DFT results

* aq. reaction producing HCl + SiH(OH)(SiH3)2 from HOCl + SiH2(SiH3)2, undissociated molecules at 1 mol/L in pure water, no explicit solvent: ωB97M-V/C-PCM//B3LYP-D4 (remark: checked against only a few measurements) ΔG_rxn at 25 °C -314.2 kJ/mol
* aq. reaction producing CH3COOH + Ge(SiH3)(OSiH3)3 from CH3C(O)OOH + Ge(SiH3)2(OSiH3)2, undissociated molecules at 1 mol/L in pure water, no explicit solvent: ωB97M-V/SMD//B3LYP-D4 (remark: checked against only a few measurements) ΔG_rxn at 25 °C -459.9 kJ/mol, electronic reaction energy -468.1 kJ/mol
* aq. reaction producing SiH2F(GeH3) + H2 from HF + SiH3(GeH3), undissociated molecules at 1 mol/L in pure water, no explicit solvent: ωB97M-V/C-PCM//B3LYP-D4 (remark: checked against only a few measurements) ΔG_rxn at 25 °C -85.2 kJ/mol
* aqueous-phase reaction of In(OH)2(OIn(OH)2(H2O))(H2O) with HF to give InF(OH)2(H2O) and In(OH)3(H2O), undissociated molecules at 1 mol/L in pure water, no explicit solvent: ωB97M-V/C-PCM//B3LYP-D4 (remark: checked against only a few measurements) ΔG_rxn at 25 °C -0.2 kJ/mol
* aq. reaction producing SiF(NHSiH3)3 + NH3 from HF + Si(NH2)(NHSiH3)3, undissociated molecules at 1 mol/L in pure water, no explicit solvent: LC-ωPBE-D3(BJ)/SMD//B3LYP-D4 (remark: checked against only a few measurements; the continuum hydrates HF too weakly) ΔG_rxn at 25 °C -86.3 kJ/mol
* the aqueous reaction HF + Si(OH)(CH2SiH3)3 → SiH3(CH3) + SiF(OH)(CH2SiH3)2, undissociated molecules at 1 mol/L in pure water, no explicit solvent: ωB97M-V/C-PCM//B3LYP-D4 (remark: checked against only a few measurements) ΔG_rxn at 25 °C -142.0 kJ/mol
* the aqueous reaction Si(CH3)(OSiH3)3 + NH2OH → CH4 + Si(ONH2)(OSiH3)3, undissociated molecules at 1 mol/L in pure water, no explicit solvent: r²SCAN-D4/SMD//B3LYP-D4 (remark: checked against only a few measurements) ΔG_rxn at 25 °C -87.2 kJ/mol
* the aqueous reaction HF + Si(OH)(OSiH3)3 → SiF(OSiH3)3 + H2O, undissociated molecules at 1 mol/L in pure water, no explicit solvent: ωB97M-V/SMD//B3LYP-D4 (remark: checked against only a few measurements; the continuum hydrates HF too weakly) ΔG_rxn at 25 °C -32.2 kJ/mol, electronic reaction energy -39.8 kJ/mol